OH-covered amorphous HfO2 (6.7 nm⁻²) whose OH was then replaced by Cl at 3.3 nm⁻², recoil ejection of Hf from the surface, outward normal kick, Hf site with 5 Hf-O and 2 Hf-Cl bonds to the surface, 3.39 Å down from the uppermost atom, 1.19 nm² surface cell at 0 K; PBEsol on r²SCAN geometries (remark: not checked against measurements; a learned potential made the glass); frozen-atom removal energy (to take neutral Hf far away with every atom frozen): 23.99 eV